Computed values

formula	space group	theory	remark	net spin moment [μB per atom]	lab value
Eu2HfZrO6	Fm-3m	DFT (PBE)	-	1.40	-
SrMnCoSi2	P4/mmm	DFT (r2SCAN)	-	0.09	-
Rh2CoGe	I4/mmm	DFT (r2SCAN)	-	0.71	-
KAuO	I4/mmm, No. 139	DFT (PBE)	-	0.00	-
Cs<sub>2</sub>SnI<sub>2</sub>Br<sub>4</sub>	Imm2, No. 44	r2SCAN+rVV10	-	0.00	-
Pa<sub>2</sub>Rh<sub>6</sub>B	Fm-3m, No. 225	DFT (r2SCAN)	-	0.00	-
Fe11Co3Sn2	Pm-3m	DFT (r2SCAN)	-	2.25	-
La<sub>2</sub>SI<sub>2</sub>	R-3m, No. 166	r2SCAN+rVV10	-	0.00	-
CsMnFeS<sub>3</sub>	C222<sub>1</sub>, No. 20	r2SCAN+rVV10	-	0.00	-
CsGeF<sub>5</sub>	C222<sub>1</sub>, No. 20	DFT (PBE)	-	0.00	-
YPtAl	P-62m, No. 189	DFT (r2SCAN)	-	0.00	-
Nb<sub>5</sub>Ge<sub>3</sub>C	P6<sub>3</sub>/mcm, No. 193	DFT (r2SCAN)	-	0.00	-
Zn<sub>2</sub>FeWO<sub>6</sub>	P1, No. 1	r2SCAN+U	-	0.00	-
hexagonal potassium lithium sulphate	-	hybrid DFT (HSE06)	-	0.00	-
NaCaP	P-62m, No. 189	DFT (r2SCAN)	-	0.00	-
2H-caesium nickel fluoride	-	DFT (r2SCAN)	the magnetic order is undecided	0.40	CsNiF3 (phase not stated): saturation moment per atom 0.12 μB (4.2 K, not the form ordering near 2.7 K)
KLu<sub>3</sub>Au<sub>2</sub>O<sub>6</sub>	R-3m, No. 166	DFT (PBE)	-	0.00	-
Tl<sub>3</sub>Fe<sub>2</sub>Cl<sub>9</sub>	P6<sub>3</sub>/mmc, No. 194	r2SCAN+U+rVV10	-	0.00	-
LiBaBi	P63/mmc	r2SCAN+rVV10	-	0.00	-
NiFeSnS4	P2/m	DFT (r2SCAN)	-	0.00	-
Rh<sub>2</sub>VGe	I4/mmm, No. 139	DFT (r2SCAN)	-	0.35	-
La<sub>2</sub>Be<sub>3</sub>H<sub>12</sub>	Im-3m, No. 229	r2SCANh	-	0.00	-
β-carborundum	-	r2SCAN+rVV10	-	0.00	-
RbICl2	R-3m	r2SCAN+rVV10	-	0.00	-
AuAtO<sub>2</sub>	C2/m, No. 12	r2SCAN+D4	-	0.00	-
Nb4RhP	P4/mcc	DFT (r2SCAN)	-	0.00	-
GdHfN<sub>2</sub>	R-3m, No. 166	DFT (PBE)	-	0.00	-
Ti<sub>5</sub>Ir<sub>3</sub>C	P6<sub>3</sub>/mcm, No. 193	DFT (r2SCAN)	-	0.00	-
ZrI2Br	C2/m	DFT (r2SCAN)	-	0.00	-
Sr<sub>3</sub>Os<sub>2</sub>O<sub>9</sub>	R-3m, No. 166	DFT (r2SCAN)	-	0.00	-
EuBe<sub>3</sub>Al<sub>2</sub>O<sub>7</sub>	P3m1, No. 156	DFT (r2SCAN)	the magnetic order is undecided	0.54	-
Ag<sub>2</sub>FeGeSe<sub>4</sub>	Pmn2<sub>1</sub>, No. 31	DFT (r2SCAN)	-	0.00	-